formula	case	method	remark	Rh 3d5/2 core-level binding energy relative to E_F (calibrated against one experimental peak) [eV]	Rh 3d5/2 CLS relative to the substrate component [eV]	initial-state part of BE(Rh 3d5/2) − BE(substrate Rh 3d5/2) [eV]	Rh 3d5/2 XPS shift due to final-state effects, measured from the substrate's own peak [eV]
bare Rh(111)	surface Rh atom (bonded to 9 Rh, and to Si of the adsorbate; 0.1 Å above the adsorbate-free surface's top heavy atom) beside the adsorbed product of the step SiMe3(NMe2) → SiMe3* + NMe2*, coverage 1.01 per nm²	r2SCAN ΔSCF on r2SCAN+rVV10 geometries	its lab check passed, but had no case like this; the product may have lower forms	307.02	-0.20	-0.48	0.28